Computed values

According to PBE0, substitutional Al on the Hf site complexed with substitutional Sr on the Hf site in ferroelectric orthorhombic hafnia has an E_b (Al_Hf^-1 + Sr_Hf^-2 ⇌ (Al_Hf–Sr_Hf)^-3, energy cost of separating the pair) of 0.11 eV.